First-principles data

Task: estimate the SCAN result for HfNi<sub>7</sub> [P-6m2].
Answer: calculated bandgap energy 0.00 eV

Task: estimate the DFT-LDA result for C<sub>2</sub>H<sub>4</sub>N<sub>2</sub>S<sub>2</sub> [P2<sub>1</sub>/c] (P = 3 GPa) (remark: doubtful).
Answer: hole eff. mass (directional harmonic avg.) 2.185 m0

Task: estimate the MACE-MPA-0 (machine-learned potential) result for Au<sub>3</sub>Sb<sub>2</sub> [Ibam].
Answer: formation energy per atom -0.03 eV per atom

Q: What does MACE-MPA-0 (machine-learned potential) give for MnRuNi2Al4 [P4/mmm]?
A: The lowest zone-center optical phonon frequency (negative if imaginary) is 104.6 cm-1.

Experiment gives ZrCo2 (Fd-3m) a = 6.929 Å (C15) and a density of 8.46 g/cm³.
Task: estimate the r2SCAN meta-GGA result for C15 ZrCo<sub>2</sub> [Fd-3m].
Answer: lattice constant a 6.840 Å, density 8.679 g/cm³, mean NN distance 2.558 Å, minimum distance from Co to its nearest neighbors 2.418 Å and d<sub>max</sub> from Co to its first coordination shell 2.418 Å

Task: estimate the HSE06 hybrid DFT result for SrPdFeAs<sub>2</sub> [F222].
Answer: net magnetization 0.00 Bohr magnetons per atom

Task: estimate the r2SCAN meta-GGA result for Ag<sub>8</sub>Al<sub>3</sub>Ga<sub>3</sub> [Pm] (ordered, space group Pm, 29% unlike pairs).
Answer: mean density of states in a window of roughly ±0.4 eV centred on E<sub>F</sub> 0.268 states/eV per atom and energy relative to the Pm ordering with 67% unlike pairs -2.622 meV/atom

Q: What does r2SCAN meta-GGA give for DyCuPb [F-43m]?
A: The average volume per atom is 23.5 Å³ per atom.